1. amorphous InGaZnO4 of low density (5.53 g/cm³), O atom (bonded to 1 In, 1 Ga and 2 Zn; 3.21 Å from the defect) at an O vacancy (charge +2; the missing O was bonded to 2 In, 1 Ga and 1 Zn; nearest metals Ga at 2.2 Å, In at 2.3 Å, In at 2.6 Å, Zn at 3.7 Å and Zn at 3.7 Å): DFT-r2SCAN (remark: not checked against measurements; a learned potential made the glass; includes a lasting rearrangement of the glass; without the cell's charged background, about 0.2 eV higher per unit of positive charge; with the core hole its sign may differ) initial-state O 1s binding-energy shift (relative to its element's mean in the defect-free film) 0.33 eV, initial-state O 1s binding-energy shift (relative to the same atom without the defect) 0.28 eV